{"formula": "ScAlIn₂O₆", "sg": "R3", "case": "under biaxial strain of +2.4% in the (101̄0) plane", "xc": "DFT-PBEsol", "volume [Å³ per atom]": 12}
{"formula": "Fe5Co2Pt2Ni", "sg": "P4/mmm", "xc": "PET-OMat-S (machine-learned potential)", "volume [Å³ per atom]": 12}